DFT results

Calculations on the reaction O-H* + HfCp2Cl2 → O-Hf(C5H5)2Cl* + HCl (HfCp2Cl2 = dichlorobis(cyclopentadienyl)hafnium) at a full inhibitor layer of acetic acid (bound by AcOH + OH* → C2H3O2* + H2O; 6.7 per nm²), less one molecule per cell, on amorphous HfO2 with 6.7 OH/nm² (1.19 nm² supercell, gas pressure 10 Pa) with transition-state theory on HSE06-D3(BJ)//r2SCAN+rVV10 (remark: not checked against measurements; a lower path may exist; a surface atom is drawn up, over an unknown barrier; an unconfirmed saddle; one patch of a glass that a learned potential made; with estimated vibrations) yield a log10 of the rate constant from the adsorbed state in s⁻¹ at 250 °C of -7.3.
With transition-state theory on optB88-vdW//r2SCAN+rVV10, we obtain for the reaction O-H* + HfCpCl3 → O-HfCl3* + CpH (HfCpCl3 = trichloro(cyclopentadienyl)hafnium) at a full inhibitor layer of acetic acid (bound by AcOH + OH* → C2H3O2* + H2O; 3.4 per nm²) on amorphous SiO2 with 4.1 OH/nm² (1.45 nm² supercell, gas pressure 10 Pa) (remark: not checked against measurements; one patch of a glass that a learned potential made; the slab has a lower form; with estimated vibrations) a log10 of the rate constant from the adsorbed state in s⁻¹ at 250 °C of -9.3.
Calculations on the reaction O-H* + Hf(NMe2)4 → O-Hf(NMe2)3* + HNMe2 (Hf(NMe2)4 = tetrakis(dimethylamido)hafnium) at a full inhibitor layer of butanethiol (bound by BuSH + OH* → C4H9S* + H2O; 2.7 per nm²) on amorphous TiO2 with 4.1 OH per nm² (1.46 nm² cell, gas at 10 Pa) with transition-state theory on HSE06-D3(BJ)//r2SCAN+rVV10 (remark: not checked against measurements; a lower path may exist; a surface atom is drawn up, over an unknown barrier; from a constrained structure, not a true saddle; one patch of a glass that a learned potential made; the top may be a constrained point on the way into the layer; with estimated vibrations) yield a log10 of the rate constant from the adsorbed state in s⁻¹ at 250 °C of -0.1.
Calculations on the reaction Mo(cht)(CO)3 → Mo(cht)(CO)2* + CO (Mo(cht)(CO)3 = tricarbonyl(cycloheptatriene)molybdenum) at a full inhibitor layer of acetylacetone (enol) (bound by Hacac + NH2* → C5H7O2* + NH3; 3.4 per nm²), less one molecule per cell, on amorphous Si3N4 with 4.3 NH2 and 4.3 NH per nm² (1.16 nm² cell, gas at 10 Pa) with transition-state theory on optB88-vdW//r2SCAN+rVV10 (remark: not checked against measurements; from a constrained structure, not a true saddle; its edge-sharing tetrahedra may be unusually reactive; one patch of a glass that a learned potential made; the slab has a lower form; with estimated vibrations) yield a log10 of the rate constant from the adsorbed state in s⁻¹ at 250 °C of -16.8.